Simulation summary

| compound | space group | system | functional | remark | theoretical bandgap [eV] | measured |
|---|---|---|---|---|---|---|
| ZnWSe4 | P2/c | - | AM05 | - | 0.00 | - |
| C22H12Se4 | P-1 | fixed C22H12S4 cell | HSE06+D3(BJ) | doubtful: the cell isn't fully relaxed | 2.07 | - |
| Mn2Rh3Ge | P-3m1 | 3 GPa | PBEsol+DMFT | - | 0.00 | - |
| GeH3Cl | Cmc21 | at 3 GPa | HSE06+D3 | - | 5.93 | - |
| Cu2PbTe3 | Imm2 | at 2 GPa | HSE06 | - | 0.00 | - |
| LuFeC2 | P4/nmm | - | PBEsol+DMFT | - | 0.00 | - |
| Sc2Mo2BC2 | P1 | - | HSE06 | - | 0.00 | - |
| Al5InP2As4 | P3m1 | -1% uniaxial strain along [1-100] | HSE06 | - | 1.32 | - |
| orthorhombic tridymite (SiO2) | C2221 | [100] axis strained uniaxially by -2% | HSEsol | - | 7.40 | unstrained SiO2 (amorphous, fused silica): band gap 9.0 eV (298 K) |
| Mg3Sc2O6 | R3m | - | HSEsol | - | 4.14 | - |
| Pd4Cd3Al | I4/mmm | - | BLYP | - | 0.00 | - |
| n = 2 Ruddlesden–Popper Ba3Hf2S7 | - | +2.4% shear deformation between [110] and [001] | HSE06 | - | 1.47 | - |